DFT results

| Formula | Symmetry | Case | Functional | Lattice parameter a [Å] | Lattice parameter b [Å] | c-axis lattice parameter [Å] | Theoretical density [g cm⁻³] | Average nearest-neighbor distance [Å] | Smallest first-neighbour distance of cobalt [Å] | experiment |
|---|---|---|---|---|---|---|---|---|---|---|
| cobalt diantimonide (CoSb2) | No. 58 | under biaxial strain of -2% in the (010) plane | DFT (PBEsol) | 5.435 | 6.384 | 3.279 | 8.828 | 2.495 | 2.495 | unstrained CoSb2 (P21/c): density 8.34 g/cm³ (300 K) |